Calculated properties

At the r2SCAN level, Co9MoTa2 (space group R-3m) (uniaxial [0001] strain of +1.6%, laterally clamped) shows a calculated band gap of 0.00 eV.